Simulation summary

[a learned potential, on a structure that the potential relaxed and DFT didn't] HgHfO3 (R-3): volume by a learned potential, on a structure that it relaxed and DFT didn't = 13.40 Å³ per atom, formation energy by a learned potential, on a structure that it relaxed and DFT didn't = -2.417 eV per atom, energy above rivals by a learned potential, on a structure that it relaxed and DFT didn't = 109 meV per atom
[a learned potential, on a structure that the potential relaxed and DFT didn't] Cd3 Na14 O20 Sb4 (P1): volume by a learned potential, on a structure that it relaxed and DFT didn't = 12.15 Å³ per atom, formation energy by a learned potential, on a structure that it relaxed and DFT didn't = -1.771 eV per atom, energy above rivals by a learned potential, on a structure that it relaxed and DFT didn't = 29 meV per atom
[a learned potential, on a structure that the potential relaxed and DFT didn't] Ba1 Tc27 Ti26 (Pm-3m): volume by a learned potential, on a structure that it relaxed and DFT didn't = 14.94 Å³ per atom, formation energy by a learned potential, on a structure that it relaxed and DFT didn't = -0.344 eV per atom, energy above rivals by a learned potential, on a structure that it relaxed and DFT didn't = 98 meV per atom
[a learned potential, on a structure that the potential relaxed and DFT didn't] Pt2Sn (I4/mmm): volume by a learned potential, on a structure that it relaxed and DFT didn't = 18.76 Å³ per atom, formation energy by a learned potential, on a structure that it relaxed and DFT didn't = -0.328 eV per atom, energy above rivals by a learned potential, on a structure that it relaxed and DFT didn't = 149 meV per atom